Compound & Symmetry & Case & Theory & Remark & Result & measured \\
\hline
AlGaIn2O6 & R3 & - & HSE06@PBE & - & calculated band gap 3.44 eV & - \\
VTi$_{3}$Si$_{4}$ & Pmmm, no. 47 & - & WC & - & density of states within about 0.2 eV of the Fermi level 0.621 states/eV per atom & - \\
ZnCd$_{3}$O$_{4}$ & Pm$\bar{3}$m, no. 221 & - & LDA & doubtful & density of states within about 0.2 eV of the Fermi level 0.049 states/eV per atom & - \\
NaCl-type sodium iodide & - & pressurized to 4 GPa & GW (G0W0 from PBE) & - & calculated band gap 6.05 eV & NaI (rock salt, Fm-3m) at ambient pressure: band gap 5.9 eV (mostly low-temperature values) \\